{"compound": "CC(C)O* on Mo(321)", "method": "rev-vdW-DF2", "d_min(C–Mo), adsorbate C to surface Mo [Å]": 2.10, "d_min(O–Mo), adsorbate O to surface Mo [Å]": 2.13, "C–C bond length in the adsorbate [Å]": 1.45, "carbon–oxygen bond length in the adsorbate [Å]": 1.40}